Relaxed structures from a DFT study of Cl on O's site next to Si on Zr's site in ZrO2 (P21/c); at a 3-fold site of O

They can include metastable forms, forms that only their symmetry keeps from distorting, and reference structures, such as a clean host or a free molecule. Many lattices were held, and may come from another functional. Learned potentials proposed many of the starting structures, and made any amorphous part.

A supercell with the defect (1 Cl, 47 O, 1 Si and 23 Zr atoms, charge -1), relaxed in r2SCAN:
72
Lattice="-6.0151 5.2249 5.2704 -6.0151 -5.2249 5.2704 3.43 0 10.5114" pbc="T T T"
O -3.446 0.801 3.278
Zr -1.758 -0.356 3.677
Zr -4.725 2.389 4.169
Zr -4.736 -2.773 4.264
O -3.151 -1.526 4.701
O -1.058 1.185 5.133
O -5.5 4.066 5.165
O -5.831 -1.326 5.438
O -0.68 -1.334 5.407
O -3.884 -3.599 6.013
O -3.863 1.682 6.031
Zr -2.241 -2.392 6.41
Zr -2.18 2.808 6.357
Zr -5.133 0.248 6.749
Zr 0.044 0.209 6.779
O -3.472 -0.939 7.19
Si -8.226 2.247 7.597
O -6.79 1.334 7.745
O -6.673 -3.862 7.795
O -1.556 1.343 7.77
O -6.21 -1.346 8.04
O -1.078 -1.319 8.011
O -5.983 4.041 8.174
O -9.247 1.16 8.561
O -4.266 -4.279 8.686
O 0.757 0.813 8.728
O -4.43 0.899 8.686
Zr -2.673 -0.228 8.997
Zr 2.558 -0.242 8.977
Zr -7.708 -0.315 9.053
Zr -5.527 -2.879 9.421
Zr -5.541 2.452 9.434
O -8.908 -1.794 9.667
O -3.778 3.476 9.689
O -3.815 -1.732 9.754
O -7.111 1.228 10.409
O -2.054 1.301 10.393
O -1.473 -1.24 10.623
O -6.61 -1.297 10.658
O 0.208 1.887 11.347
O -4.827 -3.399 11.396
Cl 1.327 -0.662 11.447
O -4.839 1.82 11.404
Zr -3.04 -2.405 11.625
Zr -3.117 2.904 11.634
Zr -11.173 0.122 12.026
Zr -0.993 0.327 12.001
Zr -5.965 0.211 12.063
O -4.112 4.603 12.129
O -9.358 -0.896 12.335
O -4.185 -0.799 12.295
O -2.446 1.384 13.023
O -2.309 -3.891 13.093
O -7.501 1.368 13.061
O -7.045 -1.352 13.243
O -1.848 3.895 13.157
O -1.9 -1.325 13.259
O -5.311 0.713 14.072
Zr -8.611 -0.188 14.239
Zr -3.512 -0.229 14.278
O -4.487 3.241 14.264
Zr -6.413 -2.829 14.655
Zr -6.233 2.466 14.66
O -4.644 -1.823 14.921
O -2.672 1.13 15.58
O -2.85 -3.908 15.68
O -7.936 1.289 15.71
O -7.488 -1.243 15.837
O -5.589 1.821 16.689
Zr -3.97 -2.429 16.914
Zr -6.88 0.17 17.248
O -5.099 -0.83 17.588

A supercell with the defect (1 Cl, 47 O, 1 Si and 23 Zr atoms, charge -1), relaxed in HSE06:
72
Lattice="-6.0151 5.2249 5.2704 -6.0151 -5.2249 5.2704 3.43 0 10.5114" pbc="T T T"
O -3.441 0.802 3.274
Zr -1.759 -0.361 3.68
Zr -4.72 2.393 4.177
Zr -4.736 -2.774 4.266
O -3.147 -1.535 4.698
O -1.044 1.184 5.125
O -5.508 4.066 5.164
O -5.832 -1.333 5.441
O -0.688 -1.338 5.412
O -3.881 -3.605 5.998
O -3.859 1.679 6.022
Zr -2.246 -2.393 6.405
Zr -2.182 2.813 6.357
Zr -5.126 0.246 6.746
Zr 0.044 0.216 6.778
O -3.475 -0.944 7.191
Si -8.223 2.235 7.601
O -6.788 1.319 7.743
O -6.657 -3.859 7.786
O -1.543 1.346 7.76
O -6.216 -1.346 8.045
O -1.093 -1.319 8.016
O -5.985 4.048 8.183
O -9.246 1.153 8.562
O -4.255 -4.265 8.663
O 0.769 0.844 8.708
O -4.421 0.914 8.665
Zr -2.677 -0.227 8.991
Zr 2.55 -0.244 8.977
Zr -7.706 -0.321 9.055
Zr -5.519 -2.885 9.415
Zr -5.539 2.453 9.435
O -8.911 -1.786 9.686
O -3.786 3.491 9.7
O -3.818 -1.717 9.761
O -7.095 1.226 10.403
O -2.035 1.301 10.382
O -1.484 -1.237 10.633
O -6.618 -1.3 10.665
O 0.216 1.883 11.336
O -4.804 -3.429 11.362
O -4.821 1.801 11.38
Cl 1.325 -0.653 11.477
Zr -3.04 -2.401 11.619
Zr -3.113 2.908 11.621
Zr -11.17 0.12 12.025
Zr -0.986 0.337 12.003
Zr -5.959 0.216 12.063
O -4.134 4.571 12.157
O -9.363 -0.906 12.346
O -4.2 -0.827 12.313
O -2.435 1.393 13.013
O -2.3 -3.888 13.085
O -7.496 1.364 13.05
O -1.867 3.899 13.161
O -7.053 -1.346 13.252
O -1.912 -1.322 13.263
O -5.29 0.742 14.044
Zr -8.617 -0.188 14.233
Zr -3.511 -0.231 14.272
O -4.528 3.279 14.321
Zr -6.409 -2.825 14.658
Zr -6.248 2.461 14.665
O -4.657 -1.793 14.947
O -2.647 1.115 15.565
O -2.846 -3.908 15.673
O -7.926 1.284 15.706
O -7.499 -1.24 15.845
O -5.593 1.809 16.696
Zr -3.969 -2.425 16.913
Zr -6.881 0.168 17.257
O -5.11 -0.848 17.613

A supercell with the defect (1 Cl, 47 O, 1 Si and 23 Zr atoms, charge -1), relaxed in PBEsol:
72
Lattice="-6.0151 5.2249 5.2704 -6.0151 -5.2249 5.2704 3.43 0 10.5114" pbc="T T T"
O -3.444 0.805 3.28
Zr -1.744 -0.345 3.684
Zr -4.722 2.382 4.167
Zr -4.739 -2.782 4.265
O -3.145 -1.542 4.683
O -1.052 1.184 5.132
O -5.502 4.064 5.167
O -5.829 -1.328 5.433
O -0.681 -1.332 5.41
O -3.887 -3.597 6.012
O -3.859 1.682 6.025
Zr -2.243 -2.386 6.403
Zr -2.179 2.818 6.356
Zr -5.131 0.252 6.745
Zr 0.045 0.214 6.783
O -3.474 -0.936 7.181
Si -8.223 2.255 7.6
O -6.78 1.318 7.744
O -6.673 -3.862 7.799
O -1.551 1.346 7.766
O -6.207 -1.353 8.035
O -1.088 -1.32 8.008
O -5.981 4.045 8.181
O -9.252 1.149 8.567
O -4.262 -4.276 8.674
O 0.764 0.826 8.722
O -4.421 0.907 8.675
Zr -7.704 -0.323 9.049
Zr -2.672 -0.228 8.991
Zr -5.522 -2.886 9.421
Zr -5.549 2.445 9.435
O -8.909 -1.793 9.675
O -3.786 3.486 9.692
O -3.814 -1.727 9.754
O -7.109 1.227 10.408
O -2.046 1.302 10.385
O -1.474 -1.238 10.622
O -6.607 -1.299 10.658
O 0.22 1.873 11.339
O -4.81 -3.418 11.38
O -4.827 1.809 11.388
Cl 1.329 -0.674 11.486
Zr -3.033 -2.398 11.624
Zr -3.105 2.907 11.621
Zr -11.179 0.128 12.026
Zr -0.99 0.331 12.001
Zr -5.964 0.218 12.061
O -4.127 4.575 12.155
O -9.363 -0.898 12.337
O -4.194 -0.816 12.3
O -2.445 1.386 13.017
O -2.312 -3.89 13.092
O -7.502 1.368 13.058
O -7.047 -1.349 13.245
O -1.858 3.891 13.161
O -1.901 -1.326 13.255
O -5.296 0.728 14.05
Zr -8.612 -0.196 14.236
Zr -3.508 -0.238 14.272
O -4.527 3.268 14.321
Zr -3.459 4.97 14.255
Zr -6.413 -2.834 14.653
Zr -6.263 2.452 14.657
O -4.652 -1.809 14.935
O -2.664 1.124 15.571
O -2.856 -3.913 15.684
O -7.941 1.284 15.708
O -7.489 -1.244 15.84
O -5.607 1.814 16.687
Zr -3.965 -2.421 16.914
Zr -6.886 0.175 17.257
O -5.109 -0.842 17.601

A supercell with the defect (1 Cl, 47 O, 1 Si and 23 Zr atoms, charge -1), relaxed in RPBE:
72
Lattice="-6.0151 5.2249 5.2704 -6.0151 -5.2249 5.2704 3.43 0 10.5114" pbc="T T T"
O -3.448 0.801 3.286
Zr -1.756 -0.36 3.668
Zr -4.729 2.383 4.169
Zr -4.741 -2.775 4.265
O -3.155 -1.525 4.69
O -1.069 1.185 5.133
O -5.504 4.058 5.17
O -5.828 -1.319 5.435
O -0.674 -1.329 5.399
O -3.89 -3.592 6.027
O -3.866 1.688 6.04
Zr -2.24 -2.389 6.407
Zr -2.174 2.812 6.354
Zr -5.137 0.253 6.749
Zr 0.041 0.209 6.776
O -3.472 -0.935 7.181
Si -8.227 2.276 7.606
O -6.783 1.346 7.744
O -6.685 -3.867 7.798
O -1.568 1.342 7.772
O -6.202 -1.351 8.035
O -1.07 -1.319 8.004
O -5.983 4.024 8.157
O -9.255 1.159 8.572
O -4.276 -4.295 8.708
O 0.746 0.788 8.743
O -4.439 0.881 8.707
Zr -7.706 -0.312 9.048
Zr -2.673 -0.233 8.999
Zr 2.559 -0.248 8.975
Zr -5.532 -2.881 9.421
Zr -5.543 2.448 9.433
O -8.905 -1.796 9.65
O -3.807 -1.749 9.743
O -3.768 3.46 9.671
O -7.124 1.231 10.413
O -2.065 1.299 10.397
O -1.461 -1.243 10.618
O -6.599 -1.289 10.652
O -4.845 -3.376 11.423
O -4.852 1.839 11.424
O 0.206 1.889 11.357
Cl 1.323 -0.677 11.452
Zr -3.042 -2.404 11.631
Zr -3.114 2.906 11.634
Zr -11.176 0.12 12.023
Zr -0.996 0.323 12.002
Zr -5.967 0.215 12.063
O -4.101 4.62 12.105
O -9.349 -0.886 12.32
O -4.172 -0.774 12.277
O -2.455 1.384 13.03
O -2.322 -3.889 13.096
O -7.509 1.373 13.067
O -7.034 -1.357 13.237
O -1.835 3.894 13.157
O -1.888 -1.328 13.255
O -5.327 0.693 14.097
Zr -8.607 -0.191 14.241
Zr -3.514 -0.227 14.282
O -4.477 3.227 14.251
Zr -6.413 -2.838 14.65
Zr -6.235 2.468 14.658
O -4.629 -1.85 14.894
O -2.696 1.145 15.591
O -2.859 -3.915 15.683
O -7.948 1.291 15.712
O -7.474 -1.243 15.833
O -5.594 1.837 16.689
Zr -3.971 -2.429 16.914
Zr -6.879 0.181 17.244
O -5.088 -0.814 17.563
